Simulation summary

According to transition-state theory on optB88-vdW//r2SCAN+rVV10, the reaction O-H* + InCp → O-In* + CpH (InCp = (cyclopentadienyl)indium) at a full inhibitor layer of (dimethylamino)trimethylsilane (bound by SiMe3(NMe2) + H* → SiC3H9* + C2H7N; 2.8 per nm²) on amorphous SiO$_{2}$ with 4.1 OH per 100 Å² of surface (A = 1.45 nm², P = 10 Pa) (remark: not checked against measurements; one patch of a glass that a learned potential made; the slab has a lower form; with estimated vibrations) has a base-10 logarithm of the per-site net rate in s⁻¹ at 150 °C, assuming no competing reactions of -9.8, a base-10 logarithm of the per-site net rate in s⁻¹ at 250 °C, assuming no competing reactions of -7.8 and a base-10 logarithm of the per-site net rate in s⁻¹ at 350 °C, assuming no competing reactions of -6.3. According to transition-state theory on r2SCAN+rVV10, the reaction [C2H2N3]* + HfCp(NMe2)3 → NMe2* + [C2H2N3]Hf(C5H5)(NMe2)2* (HfCp(NMe2)3 = (cyclopentadienyl)tris(dimethylamido)hafnium) at a full inhibitor layer of 1,2,4-triazole (bound by triazole → C2H2N3* + ½ H2; 5.4 per nm²) on bare Cu(111) slab (A = 1.48 nm², P = 10 Pa) (remark: not checked against measurements; a structure isn't fully relaxed; from a constrained structure, not a true saddle; the final products' energy is unknown; with estimated vibrations) has a base-10 logarithm of the per-site net rate in s⁻¹ at 150 °C, assuming no competing reactions of -25.4, a base-10 logarithm of the per-site net rate in s⁻¹ at 250 °C, assuming no competing reactions of -20.2 and a base-10 logarithm of the per-site net rate in s⁻¹ at 350 °C, assuming no competing reactions of -17.4. At the transition-state theory on optB88-vdW//r2SCAN+rVV10 level, the reaction ethanedithiol → S* + C2H4* + S* + H* + H* (in which further bonds part too; ethanedithiol = 1,2-ethanedithiol) on bare W(110) slab (A = 1.13 nm², P = 10 Pa) (remark: r2SCAN+rVV10 missed its lab check on sticking probabilities; other bonds change too; the saddle covers only part of the step; the saddle may be that of another motion; with estimated vibrations) shows a base-10 logarithm of the per-site net rate in s⁻¹ at 150 °C, assuming no competing reactions of 4.4, a base-10 logarithm of the per-site net rate in s⁻¹ at 250 °C, assuming no competing reactions of 4.4, a base-10 logarithm of the per-site net rate in s⁻¹ at 350 °C, assuming no competing reactions of 4.3 and a base-10 logarithm of the per-site net rate in s⁻¹ at 450 °C, assuming no competing reactions of 4.3. At the transition-state theory on rev-vdW-DF2//r2SCAN+rVV10 level, the reaction BuSH → SBu* + H* (by S-H scission; BuSH = butanethiol) on 1 ML H(fcc)/Ru(0001) (A = 1.01 nm², P = 10 Pa) (remark: this method missed its lab check on sticking probabilities; assumes that the H is carried off) shows a base-10 logarithm of the per-site net rate in s⁻¹ at 150 °C, assuming no competing reactions of -4.7, a base-10 logarithm of the per-site net rate in s⁻¹ at 250 °C, assuming no competing reactions of -4.0, a base-10 logarithm of the per-site net rate in s⁻¹ at 350 °C, assuming no competing reactions of -3.5 and a base-10 logarithm of the per-site net rate in s⁻¹ at 450 °C, assuming no competing reactions of -3.1. At the transition-state theory on optB88-vdW//r2SCAN+rVV10 level, the reaction O-H* + HfCl4 → O-HfCl3* + HCl at a full inhibitor layer of acetylacetone (enol) (bound by Hacac + OH* → C5H7O2* + H2O; 2.5 per nm²), less one molecule per cell, on disordered RuO$_{2}$ on Ru(0001) with an OH density of 3.8 nm⁻² (ruthenium native-oxide model) (A = 1.57 nm², P = 10 Pa) (remark: not checked against measurements; an unconfirmed saddle; its electronic state is in doubt; one patch of a glass that a learned potential made; with estimated vibrations) shows a base-10 logarithm of the per-site net rate in s⁻¹ at 150 °C, assuming no competing reactions of 4.2, a base-10 logarithm of the per-site net rate in s⁻¹ at 250 °C, assuming no competing reactions of 4.1 and a base-10 logarithm of the per-site net rate in s⁻¹ at 350 °C, assuming no competing reactions of 4.1. At the transition-state theory on optB88-vdW//r2SCAN+rVV10 level, the reaction Ru(C5H5)* + H2 → RuH* + CpH on amorphous Si3N4 with 4.3 NH2 and 4.3 NH per nm², carrying the product of N-H* + RuCp2 → N-Ru(C5H5)* + CpH (A = 1.16 nm², P = 10 Pa) (remark: not checked against measurements; from a constrained structure, not a true saddle; its edge-sharing tetrahedra may be unusually reactive; one patch of a glass that a learned potential made; the reference surface relaxed to a lower form; the slab has a lower form; the surface rearranged as it relaxed; with estimated vibrations) shows a base-10 logarithm of the per-site net rate in s⁻¹ at 150 °C, assuming no competing reactions of -27.6, a base-10 logarithm of the per-site net rate in s⁻¹ at 250 °C, assuming no competing reactions of -21.0, a base-10 logarithm of the per-site net rate in s⁻¹ at 350 °C, assuming no competing reactions of -16.6 and a base-10 logarithm of the per-site net rate in s⁻¹ at 450 °C, assuming no competing reactions of -13.4. According to transition-state theory on r2SCAN+rVV10, the reaction Ru(dmpd)2 → C14H21Ru* + H* (by C-H scission; Ru(dmpd)2 = bis(2,4-dimethylpentadienyl)ruthenium) on bare Mo(110) slab (A = 1.12 nm², P = 10 Pa) (remark: this method missed its lab check on sticking probabilities; the adsorbed molecule has a nearly broken bond) has a base-10 logarithm of the per-site net rate in s⁻¹ at 150 °C, assuming no competing reactions of 4.2, a base-10 logarithm of the per-site net rate in s⁻¹ at 250 °C, assuming no competing reactions of 4.1, a base-10 logarithm of the per-site net rate in s⁻¹ at 350 °C, assuming no competing reactions of 4.1 and a base-10 logarithm of the per-site net rate in s⁻¹ at 450 °C, assuming no competing reactions of 4.1. According to transition-state theory on ωB97M-V//r2SCAN+rVV10, the reaction O-H* + Ru(EtCp)2 → O-Ru(EtCp)* + EtCpH (Ru(EtCp)2 = bis(ethylcyclopentadienyl)ruthenium) at a full inhibitor layer of ethanol (bound by EtOH + OH* → C2H5O* + H2O; 5.4 per nm²) on amorphous Al$_{2}$O$_{3}$ with 7.2 OH per 100 Å² of surface (A = 1.11 nm², P = 10 Pa) (remark: not checked against measurements; a higher saddle may lie on the way; from a constrained structure, not a true saddle; one patch of a glass that a learned potential made; the slab has a lower form; with estimated vibrations) has a base-10 logarithm of the per-site net rate in s⁻¹ at 150 °C, assuming no competing reactions of -47.1, a base-10 logarithm of the per-site net rate in s⁻¹ at 250 °C, assuming no competing reactions of -38.5 and a base-10 logarithm of the per-site net rate in s⁻¹ at 350 °C, assuming no competing reactions of -32.7.